Crystal  Space group  Case  Method  Remark  Result
PbSnSb2  P-6m2, no. 187  (11-20) surface, film thickness 10.3 Å  GGA-PBE  -  electron work function 4.36 eV
ZrTi2N3  P-3m1, no. 164  neutral zirconium on the titanium site (ZrTi), supercell size: 24 atoms  LDA  -  density of states within about 0.4 eV of the Fermi energy 0.372 states/eV per atom
MgCdZn4O6  R3, no. 146  -  SevenNet-0 (machine-learned potential)  -  elastic tensor component C44 32.96 GPa; maximum phonon frequency at Γ (simulation cell) 535.2 1/cm; ΔH_mix relative to MgZn2O3 (R3) and CdZn2O3 (R3) -0.936 meV/atom
GaAl4P3As2  Imm2  (100) surface, 7.9 Å film  revPBE  -  IP 5.46 eV
ditantalum silicide (Ta2Si)  Fm-3m, no. 225  boron incorporated on the silicon sublattice (BSi), 1/8 substitution  SevenNet-l3i5 (machine-learned potential)  -  substitution energy -0.21 eV
sodium bismuth disulfide (NaBiS2)  R-3m, no. 166  (11-20) surface, film thickness 6.0 Å  LDA  -  electron affinity χ 4.28 eV
tin monocarbide (SnC)  P6_3mc, no. 186  neutral vacant carbon site (VC) (site 2 of 3), Sn-rich environment, 36 atoms per supercell  rVV10  doubtful: it includes the strain energy of another functional's geometry  defect formation energy 1.99 eV
CoNi3Si8  Pm-3m, no. 221  neutral native nickel interstitial (Ni_i), 24-atom cell, μ_i = μ_i(pure element)  GGA-PBEsol  -  defect formation energy 0.75 eV
PdAuSn8  C222  (010) surface, 11.7 Å film  WC  -  density of states within about 0.2 eV of the Fermi energy 0.456 states/eV per atom
K3Cl2Br  P-6m2, no. 187  neutral vacant potassium site (VK) (next to 6 Cl), 24-atom cell, μ_i = μ_i(pure element)  MACE-MPA-0 (machine-learned potential)  -  defect formation energy 3.77 eV
YRu3B2  P6/mmm  Lu substituting for Y, 16.7% Lu  r²SCAN  -  unit-cell parameter a 5.475 Å; lattice constant c 3.019 Å; average distance from the dopant site to its 20 nearest neighbors 3.117 Å; relative change in volume per atom -0.262 %
WSeTe  R3m, no. 160  -  PBE+D3(BJ)  -  atomic volume 22.0 Å³/atom